Computed values

With r²SCAN+rVV10, we obtain for a (001)-oriented surface of Nb5S2 (I4/mmm, #139) a surface energy of 0.36 J/m². With r²SCAN+rVV10, we obtain for the (010) surface of Ag2ZnBr2Cl2 (C2) a surface energy of 0.23 J/m².